compound & system & method & remark & NQCC C_Q for ¹⁷O [MHz] & electric-field-gradient (EFG) asymmetry η \\
\hline
amorphous InGaZnO$_4$ & O atom (bonded to 2 Ga and 1 Zn; 3.92 Å from the defect) at interstitial H (charge +1; as a hydroxyl; nearest metals Ga at 2.3 Å, Zn at 2.5 Å, Zn at 2.5 Å, In at 2.6 Å and Zn at 2.7 Å) & r2SCAN & such values missed their lab check; a learned potential made the glass & 5.93 & 0.30 \\